Q: What does r²SCAN+rVV10 give for the (11-20) surface of RbCoBiCl6 (P312) (10.0 Å film)?
A: The ionization energy is 6.09 eV.

Task: estimate the r²SCAN result for RuNiLa₂O₆(010) surface (P2₁/c) (11.3 Å film).
Answer: ionization energy 4.50 eV

Q: What does vdW-DF2 give for AlCuF₆(11-20) surface (R-3) (4.8 Å film)?
A: The ionization energy is 10.35 eV.

Q: What does HSE give for the (100) surface of K2RuCl4Br2 (I4/mmm) (10.4 Å film)?
A: The ionization energy is 7.12 eV.

Q: What does r²SCAN give for Pb₆S₂SeTe₃(010) surface (C2/m) (6.6 Å film)?
A: The ionization energy is 4.41 eV.

Task: estimate the HSE result for ScSeS(110) surface (C2/m) (14.5 Å film).
Answer: ionization energy 4.68 eV

Q: What does GGA-PBEsol give for Pd₃K₂Te₄(001) surface (Fmmm) (20.2 Å film)?
A: The ionization energy is 3.48 eV.

Task: estimate the GGA-PBEsol result for InLuO₃(001) surface (Pnma) (10.8 Å film).
Answer: ionization energy 5.91 eV